Calculated properties

When Sr4YSc7O16 in Pm is calculated with r²SCAN+D3(BJ)-ATM (remark: doubtful: it includes the strain energy of another functional's geometry), the ΔE$_{mix}$ vs. Pnma SrY$_2$O$_4$ and Pnma SrSc$_2$O$_4$ is 11.88 meV per atom.

When MgZnPoTe in Cc is calculated with DFT-PBEsol (remark: doubtful), the static k value is 11.0.

We ran DFT-PBEsol on tetragonal BaCo$_2$Si$_2$ in No. 139 and found that its stiffness matrix element C33 is 80.84 GPa, its stiffness matrix element C44 is 62.32 GPa, its ν$_{VRH}$ is 0.230, its longitudinal sound speed in the polycrystalline material is 5.036 km/s, its shear sound speed (polycrystalline) is 2.984 km/s and its elastic-constant Debye temperature T$_D$ is 375.9 K.

When triclinic Cu$_2$TlAlS$_3$Se in No. 1 is calculated with DFT (LDA), the V/N is 20.1 Å^3/atom.

When monoclinic Cd$_2$Mg$_4$SOTe$_4$ in No. 5 is calculated with SevenNet-0+D3(BJ) (machine-learned potential), the lowest zone-centre optic mode frequency (negative when imaginary) is 29.99 1/cm.

When cubic IrGe$_2$ in No. 225 is calculated with HISS+SOC, the lowest zone-centre optic mode frequency (negative when imaginary) is 176.2 1/cm.

We ran HISS on triclinic RuAl$_7$ in No. 2 and found that its theoretical band gap is 0.00 eV.

We ran MACE-MPA-0 (machine-learned potential) on tetragonal Mg$_2$Rh$_4$GaSi in No. 123 and found that its lowest zone-centre optic mode frequency (negative when imaginary) is 117.2 1/cm.

We ran DFT (LDA) on trigonal Pt$_3$S$_2$Se$_4$ in No. 156 (remark: doubtful: it includes the strain energy of another functional's geometry) and found that its ΔE$_f$ is -0.38 eV per atom.

We ran DFT-PBEsol on CaGeTe2 in R-3m (remark: without LO-TO splitting) and found that its maximum zone-center phonon frequency (no LO-TO splitting) is 195 1/cm.

When CaCdAg4 in F-43m is calculated with DFT-PBEsol, the Drude ħω_p (rms average over x, y and z) is 5.688 eV, the product of resistivity and electron mean free path, averaged over directions is 11.60 10⁻¹⁶ Ω m², the ν$_{VRH}$ is 0.347, the longitudinal sound speed in the polycrystalline material is 3.768 km/s, the shear sound speed (polycrystalline) is 1.823 km/s and the elastic-constant Debye temperature T$_D$ is 225.8 K.

When trigonal silver aluminium sulfide in No. 156 ((10$\bar{1}$0) plane strained biaxially by +1%) is calculated with DFT (LDA), the lowest zone-centre optic mode frequency (negative when imaginary) is 48.14 1/cm.

We ran DFT (r2SCAN) on WCr2O8 in P-3m1 (on the lattice of WMo2O8) and found that its DOS near E$_F$ (about ±0.4 eV) is 0.334 states/eV per atom.

When tetragonal Zr$_4$CN$_3$ in No. 139 is calculated with PET-OMat-S (machine-learned potential), the stiffness matrix element C44 is 126.4 GPa, the ν$_{VRH}$ is 0.240, the longitudinal sound speed in the polycrystalline material is 7.833 km/s, the shear sound speed (polycrystalline) is 4.581 km/s and the elastic-constant Debye temperature T$_D$ is 654.0 K.

When MnCo2Ge in Fm-3m (at 2.5 GPa) is calculated with PET-OMat-S (machine-learned potential) (remark: without LO-TO splitting), the maximum zone-center phonon frequency (no LO-TO splitting) is 271 1/cm.

When orthorhombic Cs$_3$Rb$_3$ZnHg$_2$Te$_3$ in No. 44 is calculated with DFT (r2SCAN), the ρ is 4.855 g/cm^3, the average nearest-neighbor distance ⟨d$_{NN}$⟩ is 3.816 angstrom, the a-axis length is 6.236 angstrom, the lattice parameter b is 18.71 angstrom, the c is 8.821 angstrom and the average distance from Hg to its 8 nearest neighbors is 3.820 angstrom.